1. trigonal Pb3STe2 (space group P-3m1), (10-10) facet, 3.9 Å thick film: DFT (PBEsol) work function φ 4.2 eV
2. ZrPt2Se3Te3, antimony on the selenium site (next to 2 Pt and 1 Zr) in a sheet, x_Sb = 16.7%: DFT (LDA) (remark: doubtful) work function φ 4.9 eV